First-principles data

monoclinic ZrO2 in P21/c, vanadium (V, which isn't a vacancy) on Zr's site, net spin 1 μB at charge 0 and 2 μB at charge -1 by r²SCAN + one-dimensional multiphonon theory with HSE06 coupling (remark: the host also self-traps holes; from an extrapolated curve; other routes probably dominate; such values missed their lab check badly, and real capture can be far faster) => hole trapping cross-section at 300 K, direct multiphonon mechanism, trap charge -1 before capture 7.2e-18 cm²
wurtzite aluminum nitride in P6_3mc, Mg–Zn complex (Mg_Al–Zn_Al), charge +1, spin 3/2, about C1 symmetry, nucleus: N with 3 Al at 1.89 to 1.92 Å and 1 Zn at 2.07 Å, 6.12 Å from the atom with the most spin by DD-PBE0 on HSE06 geometries (remark: the ground state is unsure) => isotropic ¹⁴N hfcc 4.69 MHz, ¹⁴N dipolar HFCC A_dip (A∥ = A_iso + 2A_dip) 8.00 MHz, C_Q(¹⁴N) 4.67 MHz, spin density integrated over the atom's Voronoi cell 0.507 electrons
anatase TiO2(001) with a terminal hydroxyl coverage of 4.7 OH/nm², reaction OH* + MeOH → OMe* + H2O (surface group's replacement), 1.28 nm² slab cell by r²SCAN+rVV10 => formed Ti-O bond length in the final state (FS) 1.83 angstrom
a-SiO2 surface, OH coverage 4.1 nm⁻², reaction O-H* + O-SiH2Me* → (O)2SiHMe* + H2 (later ligand exchange; following O-H* + SiH3Me → O-SiH2Me* + H2; the grafted Si is bonded to one O of the surface), 1.45 nm² slab cell by r²SCAN+rVV10 (remark: one patch of a glass that a learned potential made) => ΔZPE‡ -0.15 eV, ΔZPE of reaction (to separated products) -0.21 eV
amorphous In-Ga oxide (In:Ga = 1:2), In atom (bonded to 6 O at 2.12 to 2.35 Å), defect-free, quenched sample 4 by HSE06 on r²SCAN geometries (remark: such values missed their lab check, which had only other elements; a learned potential made the glass) => C_Q(¹¹⁵In) -210 MHz
pre-reaction complex of the gas-phase insertion WBr5 + SiF2 → W(SiBrF2)Br4, spin-1/2 state by r²SCAN-D4//ωB97X-D3(BJ) (remark: not checked against measurements; strong spin-orbit coupling is left out) => ΔH_298 with respect to the isolated reactants -34.3 kJ/mol
reaction Cu(hfac)(vtms)* + O* → Cu(vtms)* + CF3C(O)2CHC(CF3)O* on Cu(111), hfac: hexafluoroacetylacetonate, vtms: vinyltrimethylsilane, SiC5H12 by r²SCAN+rVV10//rev-vdW-DF2 (remark: the same calculation in rev-vdW-DF2 missed its lab check; only an estimate, as no saddle converged) => activation barrier with respect to the separately adsorbed reactants 0.61 eV
Si(100)-2×1 fully covered by H-Si-Si-H dimers, one impact of a neutral 25 eV Kr atom, incident along the surface normal, aim point 0.1 Å from the topmost Si, trajectory 0.58 Å from H (1.4 Å above the top) and 0.10 Å from a top Si, T = 0 K, at peak force on the projectile by PBEsol on r²SCAN geometries (remark: not checked against measurements; one trajectory, not a mean) => potential energy relative to the slab at rest and the projectile at infinity 8.04 eV
IGZO (InGaZnO4) in P2/m, Rh substituting for Ga (Rh_Ga), Ga and Zn ordered in rows, charge 0, spin 1, about Cs symmetry, nucleus: Ga with 5 O at 1.90 to 2.08 Å, 3.07 Å from the atom with the most spin by HSE06 => ⁶⁹Ga nuclear quadrupole coupling eQV_zz/h 9.39 MHz, quadrupolar asymmetry parameter η_Q 0.20, spin density integrated over the atom's Voronoi cell -0.002 electrons, N_s↑ − N_s↓ in the atom's PAW sphere -0.001 electrons, N_p↑ − N_p↓ in the atom's PAW sphere -0.001 electrons
Ga-Zn-O in the amorphous phase (Ga:Zn at. ratio 5:1), O atom (bonded to 3 Ga; 3.21 Å from the defect) at interstitial H (charge -1; as a hydroxyl; nearest metals Ga at 2.3 Å, Ga at 2.3 Å, Zn at 3.0 Å, Ga at 3.0 Å and Ga at 3.1 Å) by LAK on r²SCAN geometries (remark: such values missed their lab check; a learned potential made the glass; the structure isn't a minimum in HSE06; metals trap two of the electrons) => electric quadrupole coupling constant C_Q of the O-17 nucleus 5.51 MHz
H2O(ads) on HfN(100) with Hf/N termination by rev-vdW-DF2 (remark: this method missed its lab check) => surface binding energy of the adsorbate, E_b (negative if bound) -0.79 eV
GaAlSb2 in P-4m2, Ni interstitial (Ni_i), chemically ordered alloy by HSE06 => nearest-neighbour Ni–Sb distance, charge state +1 2.56 angstrom, nearest-neighbour Ni–Ga distance, charge state 0 2.47 angstrom